## H-passivated 4H-SiC(0001), one H per surface Si, after H→Cl exchange of 9.2 atoms per nm², reaction H(surface) + HCl(g) → Cl(surface) + H2(g), 0.98 nm² cell
RPBE//r²SCAN+rVV10 results
remark: r2SCAN+rVV10 missed its lab check on metals; a rebuilt layer, which a real surface needn't reach; on the hexagonally stacked one of this polytype's two terraces
avg. reaction energy, zero to current coverage: -0.23 eV
average ΔE of reaction over the coverage range from 6.1 per nm² to the present coverage: 0.23 eV

## Ge(110):H with one H on every top-layer Ge atom, plus 4.4 adsorbed H per nm², reaction H(g) → H(surface), 1.36 nm² cell
r²SCAN+rVV10 results
remark: this method missed its lab check on metals; a rebuilt layer, which a real surface needn't reach
avg. reaction energy, zero to current coverage: -2.15 eV

## initially bare Si0.5Ge0.5(100), with buckled dimers (p(2×2)), after adsorbing 6.5 O per nm², reaction O(g) → O(surface), 1.23 nm² cell
RPBE//r²SCAN+rVV10 results
remark: r2SCAN+rVV10 missed its lab check on metals; a rebuilt layer, which a real surface needn't reach; one random arrangement of the alloy
avg. reaction energy, zero to current coverage: -6.50 eV

## HF-modified GaN(0001) (1.9 HF adsorbed per nm², top Ga initially 75% OH-capped and 25% H2O-capped), reaction HF(g) → HF(surface, split or whole), 1.05 nm² cell
RPBE//r²SCAN+rVV10 results
remark: not checked against measurements; a rebuilt layer, which a real surface needn't reach; the polar slab has an unscreened field; the starting surface has a lower form
avg. reaction energy, zero to current coverage: -1.51 eV

## (111) surface of CoSi2, terminated by a Si-Co-Si trilayer and initially bare, after adsorbing 3.6 N per square nanometre, reaction 1/2 N2(g) → N(surface), 1.10 nm² cell
rev-vdW-DF2//r²SCAN+rVV10 results
remark: not checked against measurements; a rebuilt layer, which a real surface needn't reach; this coverage is unstable against its neighbours, or a lower structure was missed
avg. reaction energy, zero to current coverage: -0.30 eV
average ΔE of reaction over the coverage range from 0.9 per nm² to the present coverage: -0.38 eV

## initially bare Au(100), after adsorbing 0.7 S per nm², reaction S(g) → S(surface), 1.34 nm² cell
rev-vdW-DF2//r²SCAN+rVV10 results
remark: r2SCAN+rVV10 missed its lab check
avg. reaction energy, zero to current coverage: -3.77 eV

## TiO2-terminated tetragonal SrTiO3 (001), originally clean, after adsorbing 7.4 HCl per square nanometre, reaction HCl(g) → HCl(surface, split or whole), 1.21 nm² cell
RPBE//r²SCAN+rVV10 results
remark: not checked against measurements; a rebuilt layer, which a real surface needn't reach
avg. reaction energy, zero to current coverage: -0.96 eV
average ΔE of reaction over the coverage range from 5.0 per nm² to the present coverage: -0.86 eV

## initially clean Ag(111) after adsorption of 3.5 Br atoms per nm², reaction 1/2 Br2(g) → Br(surface), 0.86 nm² cell
RPBE//r²SCAN+rVV10 results
remark: r2SCAN+rVV10 missed its lab check
avg. reaction energy, zero to current coverage: -1.17 eV
average ΔE of reaction over the coverage range from 1.2 per nm² to the present coverage: -1.21 eV